First-principles data

formula; space group; case; theory; mean atomic volume [Å^3/atom]
Co1 Fe6 Rh1; #115; -; DFT-PBEsol; 11.8
CrV2MoO6; R3; -; DFT-PBEsol; 9.6
Ge1 Si1 Ti1; #43; -; DFT-PBEsol; 14.7
Ag1 Mg4 Pd2 Rh1; #166; biaxially strained by +3% in the (112̄0) plane; DFT-r2SCAN; 16.4
Ba2 O6 Ti1 Zr1; #123; -; MACE-MPA-0+D3(BJ) (machine-learned potential); 14.1
B6 Mn1 V1; #8; -; SOGGA; 7.3
C4 O1 Sn5; #71; biaxially strained by -3% in the (001) plane; DFT-HSE06; 13.2
Au8Ba2Bi3As; Pm; -; DFT-PBEsol; 23.9
Ca3 La1 Se4; #65; -0.75% [010] uniaxial strain; DFT-r2SCAN; 26.6
Cu1 Ir3 Ni2; #156; -; DFT-r2SCAN; 12.9
O3 Ti1 V1; #161; -; DFT-r2SCAN; 10.3
As1 Pb1 Sc4 Te2; #10; -; PET-OMat-S (machine-learned potential); 24.7
As2 Pb1 Si1; #156; -; DFT-PBEsol; 26.8
Sb2 Sc3 Se1; #71; -; SG4; 22.8
Ti4BC; Imma; at 8 GPa; SevenNet-l3i5 (machine-learned potential); 12.8
BaAl2SnO6; P4/mmm; at 8 GPa; DFT-r2SCAN; 10.2